Formula; Symmetry; Method; Result
SmRuGe; Pnma; DFT-r2SCAN; electronic DOS at the Fermi energy 0.66 per eV per atom
ordered Mg1.5Zn2.5Ga; C2/c, monoclinic; DFT-r2SCAN; "electric field gradient V_zz at Ga -7.21 ×10²¹ V/m²; electric field gradient asymmetry η at the gallium nucleus 0.12; magnitude of the Ga quadrupole coupling constant 29.8 MHz; position of the highest-frequency peak in the gallium NQR spectrum 14.9 MHz"
KCr3S5; C2/m; DFT-r2SCAN; highest spin moment in any atom-centred sphere 2.77 μ_B
Zr2TiAs2 (zirconium titanium arsenide); P4/mbm, tetragonal; DFT-r2SCAN; "absorptive part of the interband relative permittivity at 0.5 eV 78; absorptive part of the interband relative permittivity at 0.75 eV 59; absorptive part of the interband relative permittivity at 1 eV 39; absorptive part of the interband relative permittivity at 1.25 eV 27; absorptive part of the interband relative permittivity at 1.5 eV 18; absorptive part of the interband relative permittivity at 2 eV 15"
Ba3SrBi2S (barium strontium bismuth sulfide); Immm, orthorhombic; r2SCAN+rVV10; "m_h* along c 0.43 m_e; m_h* along a 0.57 m_e; hole effective mass along b 1.3 m_e"
Pt6InGe (platinum indium germanide); P4/mmm, tetragonal; DFT-r2SCAN; "number of electrons in occupied 4s states per Ge atom 1.6; occupied Ge 4s band center relative to the Fermi level -8.84 eV; number of electrons in occupied 4p states per Ge atom 2.5; occupied Ge 4p band center relative to the Fermi level -5.43 eV"
VAu3Al intermetallic; P-1, triclinic; DFT-r2SCAN; D(E_F) with spin-orbit interaction 0.39 per eV per atom
KLiTl2Cl8 (potassium lithium thallium chloride); I-4, tetragonal; r2SCAN+rVV10 shifted to the HSE06 gap; "direct optical absorption onset E_onset at 1 μm⁻¹ 3.37 eV; calculated blueshift of the absorption onset from the bandgap 0.02 eV; direct optical absorption onset E_onset at 10 μm⁻¹ 3.80 eV; linear absorption coefficient (direct transitions, 589 nm) 0.00 per μm; ideal PCE at 0.5 μm absorber thickness (direct transitions only) 1.9 %"
CsLiSrI4 (cesium lithium strontium iodide); P21/m, monoclinic; r2SCAN+rVV10; ΔE_f -1.7 eV per atom
Y247 (Y-247); -; DFT-HSE06; magnitude of the largest Cu magnetic moment within atomic spheres 0.68 μ_B
Co(BF4)2; C2/c; r2SCAN+U+rVV10; "mean Bader atomic volume of cobalt 10.1 Å3; mean Bader atomic volume of boron 1.0 Å3; mean Bader atomic volume of fluorine 14.0 Å3"
Nb2NiRuSn2 intermetallic; I-42d, tetragonal; DFT-r2SCAN; "nearest-neighbour Ni–Sn distance 2.59 Å; nearest-neighbour Nb–Ru distance 2.62 Å"
La11Pd4Ge6 (lanthanum palladium germanide); C2/m, monoclinic; DFT-r2SCAN; "number of electrons in occupied 5d states per La atom 2.0; occupied La 5d band center relative to the Fermi level -1.78 eV; number of electrons in occupied 4f states per La atom 0.2; occupied La 4f band center relative to the Fermi level -1.49 eV; number of electrons in occupied 4d states per Pd atom 9.2; occupied Pd 4d band center relative to the Fermi level -3.46 eV"
ScHfZn intermetallic; I4mm, tetragonal; DFT-r2SCAN; "D(E_F) with spin-orbit interaction 0.83 per eV per atom; E_coh with spin-orbit coupling 4.03 eV per atom"
NaAgS2O3·H2O; Pc, monoclinic; DFT-HSE06; "calculated minimum vertical gap between the valence and conduction bands 3.29 eV; calculated E_g (with SOC) 3.26 eV"
Sr2GdRuO6; I4/m; DFT-r2SCAN; density 6.31 g/cm3